Computed values

## ErFe2Si2 (I4/mmm, No. 139), biaxial ε_∥ = +2%, (001) plane
DFT (r2SCAN) results
magnetic moment per atom: 0.93 Bohr magnetons per atom

## MgY2HfO6 (R-3, No. 148)
WC results
hole eff. mass (directional harmonic avg.): 1.216 m_e

## CuGa3As2Te2 (P-4m2, No. 115), biaxial ε_∥ = +1%, (110) plane
DFT-PBEsol results
remark: without LO-TO splitting
maximum zone-center phonon frequency (no LO-TO splitting): 251 1/cm

## SrRuTeO6 (P312, No. 149), at 5 gigapascals
vdW-DF2 results
wavenumber of the lowest-lying optical phonon at the Brillouin zone centre (negative if imaginary): 127.5 1/cm

## LiCuAl2Se4 (I-4, No. 82)
hybrid DFT (HSE06) results
remark: without LO-TO splitting
maximum zone-center phonon frequency (no LO-TO splitting): 382 1/cm

## Mg2SnPbS2Se2 (Cm), +2% uniaxial strain along [001], other dimensions held
DFT-PBEsol results
wavenumber of the lowest-lying optical phonon at the Brillouin zone centre (negative if imaginary): 53.80 1/cm

## PbB2S4 (I422, No. 97)
TASK results
calculated energy gap: 3.49 eV

## LiGeSb (P63mc, No. 186)
WC results
mean density of states in a window of roughly ±0.2 eV centred on E_F: 0.156 states/eV per atom

## TaRh2 (Cmmm)
DFT (r2SCAN) results
wavenumber of the lowest-lying optical phonon at the Brillouin zone centre (negative if imaginary): 86.69 1/cm

## K4HgSb2 (R-3m, No. 166)
PET-OMAD-S+D3(BJ) (machine-learned potential) results
formation energy per atom: -0.41 eV atom⁻¹

## Sr4In6O12Te (I-43m, No. 217)
DFT-PBEsol results
remark: doubtful
ε(0): 9.8

## Ta3VCr8 (P-4m2, No. 115)
DFT-PBEsol results
V/N: 13.1 Å³ per atom

## Ag2Sc2S3Se (C2, No. 5), biaxial ε_∥ = +2%, (001) plane
DFT-PBEsol results
wavenumber of the lowest-lying optical phonon at the Brillouin zone centre (negative if imaginary): 20.46 1/cm
average high-frequency dielectric constant: 7.188
polarization-averaged long-wavelength refractive index: 2.681

## LiTaIrIn (F-43m, No. 216)
hybrid DFT (HSE06) results
calculated minimum direct band gap: 1.974 eV

## Hf2ZrTi3N6 (C2/m), at 3 GPa
HSEsol+SOC results
calculated energy gap: 0.00 eV

## Ru2CuAl3 (Cmmm), at 7.5 GPa
DFT-PBEsol results
remark: without LO-TO splitting
maximum zone-center phonon frequency (no LO-TO splitting): 415 1/cm

## InVO4 (indium vanadate) (Cmcm, No. 63), uniaxial strain ε = +0.8% along [100]
DFT (r2SCAN) results
maximum distance from V to its first-shell neighbors: 1.776 Å
average transverse strain: -0.353 %

## Ba3Al4O9 (R-3m, No. 166)
DFT-PBEsol results
m_e*: 0.95 m_e

## ScGaAl2N4 (P-42m, No. 111), uniaxial strain ∥ [001]: -4.5%, transverse dimensions constant
DFT-PBEsol results
strain-induced change in total energy: 18.72 meV per atom
longitudinal stress in uniaxial tension (+) or compression (−): -11.15 GPa

## chalcopyrite zinc tin antimonide
DFT (r2SCAN) results
V/N: 31.5 Å³ per atom

## LaZn2Al2 (I4/mmm, No. 139)
DFT (r2SCAN) results
mean density of states in a window of roughly ±0.2 eV centred on E_F: 0.286 states/eV per atom

## Rb2LaAgI6 (P-3m1, No. 164)
optB88-vdW results
formation energy per atom: -1.59 eV atom⁻¹

## Ba3SrMg2As4 (Cm, No. 8)
DFT (r2SCAN) results
hole eff. mass (directional harmonic avg.): 0.489 m_e
Γ-point frequency of the computational cell's topmost phonon branch: 264.2 1/cm
E_mix (ref. Ba2MgAs2 and Sr2MgAs2, both Cmc21): -7.943 meV per atom

## Sr2PtCuAs2 (P-6m2, No. 187)
DFT (r2SCAN) results
calculated density: 6.993 g/cm^3
average nearest-neighbour interatomic distance: 2.736 Å
unit-cell parameter a: 4.248 Å
c: 8.871 Å
mean distance d_avg of the 3 nearest atoms from the Pt site: 2.452 Å